DFT results

MnCl2 (space group Fd-3m), temperature: 300 by DFT-HSE06 => share of the heat-carrying phonons' scattering that is by four-phonon collisions at 300 K by the Boltzmann equation in HSE06 9.0 %, free path beyond which half of the heat is carried at 300 K by the Boltzmann equation in HSE06 27.3 nm
CrF2 (chromous fluoride) (space group P4_2/mnm, no. 136), temperature: 300 by DFT-HSE06 => share of the heat-carrying phonons' scattering that is by four-phonon collisions at 300 K by the Boltzmann equation in HSE06 31.0 %, free path beyond which half of the heat is carried at 300 K by the Boltzmann equation in HSE06 10.8 nm